First-principles data

Q: What does r2SCAN give for SnAs in #194?
A: The magnetic moment is 0.00 Bohr magnetons per atom.

Task: estimate the r2SCAN+rVV10 result for CsInTe2 in I4/mcm.
Answer: crystallographic density D_x 5.35 g/cm³, energy relative to competing phases -70 meV atom⁻¹ and atomisation energy per atom 3.01 eV/atom

Task: estimate the r2SCAN+U result for Y3Ga3Cr2O12 in #230 (remark: the magnetic order is undecided).
Answer: largest local moment 2.47 Bohr magnetons, spontaneous magnetization 0.00 T and ferromagnetic stabilization energy relative to the lowest competing magnetic order 0.0 meV per magnetic atom

Task: estimate the r2SCAN result for the (110) facet of NbW2GeSi5 in #107.
Answer: γ_surf 2.19 J m-2